Calculated properties

1. Ag2CuVTe4 in P-42m: r2SCAN formation energy per atom -0.24 eV atom⁻¹